Calculated properties

Si2CGe (P3m1), neutral Si-on-C antisite (site 2 of 2), 32-atom cell by GFN1-xTB (tight binding) → density of states within about 0.4 eV of the Fermi level 0.115 states/eV per atom